DFT results

According to r2SCAN+rVV10, a substrate-free Hf0.5Zr0.5O2 film 8 cation layers thick, cut parallel to the (-101) plane of the monoclinic P21/c crystal (alternating Hf and Zr planes, +3% biaxial strain, clean surfaces) (remark: not checked against measurements) has a mean bond length of O bound to 2 cations (at the surface) of 2.02 Å, a mean Bader charge of O bound to 2 cations (at the surface) of -1.30 e, a mean bond length of O bound to 3 cations (at the surface) of 2.12 Å and a mean Bader charge of O bound to 3 cations (at the surface) of -1.31 e. According to r2SCAN+rVV10, a substrate-free HfO2 film with a thickness of 2 cation layers, cut parallel to the (001) plane of the polar Pca21 crystal (polar axis ∥ c, 1×2 cell (52 Å²), 1 O²⁻ per cell adsorbed on the (+) face and as many removed from the (−) face, signs from as-cut P) (remark: not checked against measurements; the film left that phase as it relaxed, and what it became depends on the search) has a mean bond length of O bound to 2 cations (at the polarization's negative face) of 1.96 Å, a mean Bader charge of O bound to 2 cations (at the polarization's negative face) of -1.22 e, a mean bond length of O bound to 3 cations (at the polarization's negative face) of 2.11 Å, a mean Bader charge of O bound to 3 cations (at the polarization's negative face) of -1.35 e, a mean bond length of O bound to 4 cations (at the polarization's negative face) of 2.22 Å and a mean Bader charge of O bound to 4 cations (at the polarization's negative face) of -1.35 e.